A neutral B vacancy (site 5 of 5) in Ga2B5P6Sb (R3m) (42-atom cell, from the pure elements) was studied in DFT (LDA) (remark: doubtful: it includes the strain energy of another functional's geometry), where its defect formation energy equals 1.1 eV.
Within DFT (PBEsol), Sc2ZnO4 (Fd-3m, no. 227) is found to have an energy of formation of -3.0 eV per atom.
Within DFT (PBEsol), neutral V_Au in Ba2Au (I4/mmm, no. 139) (27-atom cell) is found to have a density of states within about 0.4 eV of the Fermi level of 0.943 states/eV per atom.
Within hybrid DFT (HSE06), MgPt6Sn (P4/mmm, no. 123) is found to have a density of states within about 0.4 eV of the Fermi level of 0.500 states/eV per atom.
Within DFT (r2SCAN), neutral V_Mo in NbMoCo4 (P-6m2, no. 187) (36-atom cell, from the pure elements) (remark: doubtful: the cells may be in different spin or electronic states, so their differences needn't come from the stated change) is found to have a defect formation energy of -1.9 eV.
Within r2SCAN+D3(BJ), Zr_Nb (site 2 of 2) in PtTiNb2S8 (P3m1, no. 156) (1 in 8) is found to have a lattice constant a of 3.442 Å, a lattice constant c of 22.73 Å, a mean distance from the doped site to its 6 nearest neighbours of 2.537 Å and a change in volume per atom of 0.808 %.
Within DFT (LDA), a freestanding sheet of HfZrS6 (remark: doubtful) is found to have an ionization potential of 6.1 eV.
The (010) surface of Sn4SeTe3 (P2/c, no. 13) (8.8 Å film) was studied in optB88-vdW, where its electron affinity equals 4.1 eV.
spinel Mg2VO4 was studied in DFT (r2SCAN), where its density of states within about 0.4 eV of the Fermi level equals 0.365 states/eV per atom, its spin polarisation near the Fermi level equals 100 % and its largest spin moment on one atom equals 0.869 μB.
Within BEEF-vdW, Ag_Pd (site 4 of 4) in ZrMn2Pd9 (P4/mmm, no. 123) (1 in 18) is found to have a density of states within about 0.4 eV of the Fermi level of 0.616 states/eV per atom, a spin polarisation near the Fermi level of 7.24 %, a net spin moment of the cell of 16.73 μB and a largest spin moment on one atom of 3.909 μB.
The (110) surface of ScFeIrRh (F-43m, no. 216) (4.4 Å film) was studied in DFT (PBEsol), where its net moment equals 0.8 μB per atom.
Ti2InN MAX phase was studied in r2SCAN+SOC (remark: doubtful: it includes the strain energy of another functional's geometry), where its energy of formation equals -1.2 eV per atom.
In5AlN3P3 (P3m1, no. 156) was studied in SG4, where its density of states within about 0.4 eV of the Fermi level equals 0.067 states/eV per atom.
Within r2SCAN+rVV10, Ga_Zn in BeZn3S4 (P-43m, no. 215) (1 in 12) is found to have a substitution energy of 2.1 eV.
The (010) surface of TiMo (Pmmn, no. 59) (7.9 Å film) was studied in DFT (r2SCAN), where its work function equals 3.5 eV.
Within hybrid DFT (HSE06), N_O in BaVO2H (Pmmm, no. 47) (1 in 12) (remark: doubtful: it includes the strain energy of another functional's geometry) is found to have a substitution energy of 3.7 eV.